Calculations on CaMg5Se6 [C2/m] with r²SCAN yield a shortest Ca–neighbor distance in the first coordination shell of 2.871 Å and a maximum distance from Ca to its first-shell neighbors of 2.882 Å.